First-principles data

formula	symmetry	case	method	remark	result
cubic elemental silicon (Si)	Fd-3m	Mn interstitial at the 90° Shockley partial dislocation, Burgers vector 1/6⟨112⟩, line along ⟨110⟩, glide plane (111), core structure: glide set, with the single-period reconstruction, one defect per 15.4 Å of line	r2SCAN meta-GGA	not checked against measurements	Fermi level above the bulk VBM at which the defect at the core changes between charge states +1 and 0 0.32 eV; (+2/+1) transition level above the bulk valence band maximum for the defect in bulk material 0.04 eV; (+1/0) transition level above the bulk valence band maximum for the defect in bulk material 0.47 eV
hexagonal carborundum (SiC)	P63mc	substitutional Cl on the C site at the C-core vacancy-type Frank partial, 4H polytype, Burgers vector 1/4[0001], line along ⟨11-20⟩, fault plane (0001), lowest core structure found, one defect per 12.3 Å of line	r2SCAN meta-GGA	not checked against measurements	Fermi level above the bulk VBM at which the defect at the core changes between charge states +1 and 0 0.74 eV; (+3/+2) transition level above the bulk valence band maximum for the defect in bulk material 1.36 eV; (+2/+1) transition level above the bulk valence band maximum for the defect in bulk material 1.81 eV; (+1/0) transition level above the bulk valence band maximum for the defect in bulk material 2.05 eV; (0/-1) transition level above the bulk valence band maximum for the defect in bulk material 2.45 eV